a-In–Ga–Zn–O with cation ratio In:Ga:Zn = 2:3:1, O atom (bonded to 1 In, 1 Ga and 1 Zn; to 1 In, 1 Ga and 2 Zn without the defect; 2.30 Å from the defect) at an O vacancy (charge +2; the missing O was bonded to 2 In and 1 Ga; nearest metals In at 2.1 Å, In at 2.4 Å, Ga at 2.8 Å, Ga at 3.1 Å and Zn at 3.3 Å) by LAK on r²SCAN geometries (remark: such values missed their lab check; a learned potential made the glass; includes a lasting rearrangement of the glass) → electric quadrupole coupling constant C_Q of the O-17 nucleus 4.18 MHz